Calculated properties

* rhombohedral InGaZnO4 (R3m) with Mn substituting for 11.1% of the In (1.4×10²¹ dopants per cm³), gallium and zinc occupying different crystal layers, neutral dopant superlattice, r2SCAN cell parameters of the undoped host, SOC excluded: HSE06 on r2SCAN geometries (remark: not checked against measurements) magnetic moment per dopant 4 μB, magnetic moment on Mn 3.85 μB, magnetic moment on Mn's neighbors -0.02 μB
* 2H-phase MoTe2 (P63/mmc) with 12.5% substitution of V for Mo (dopant density 1.6×10²¹ cm⁻³), layered bulk, periodic dopants (q = 0), undoped r2SCAN+rVV10 cell, w/o SOC: TASK on r2SCAN+rVV10 geometries (remark: not checked against measurements; its carriers are neither clearly free nor bound) magnetic moment per dopant 0.99 μB, magnetic moment on V 1.37 μB, magnetic moment on V's neighbors -0.48 μB
* MgZnO2 (Pmc21) with 6.25% of the Mg sites occupied by Nb (1.3×10²¹ cm⁻³), long-range-ordered alloy, regularly spaced neutral dopants, constrained to the pristine r2SCAN cell, no SO coupling: TASK on r2SCAN geometries (remark: not checked against measurements) magnetic moment per dopant 2.04 μB, magnetic moment on Nb 1.58 μB, magnetic moment on Nb's neighbors 0.01 μB
* 2H-MoSe2 (space group P63/mmc) with Mn replacing 4.17% of the Mo atoms (6.7×10²⁰ cm⁻³), bulk van der Waals crystal, ordered neutral dopants, lattice fixed at undoped-host r2SCAN+rVV10 values, mm2 (C2v) site, without spin-orbit coupling: r2SCAN on r2SCAN+rVV10 geometries (remark: not checked against measurements; another form is close in energy, and other methods may prefer it) magnetic moment per dopant 1 μB, magnetic moment on Mn 2.52 μB, magnetic moment on Mn's neighbors -0.43 μB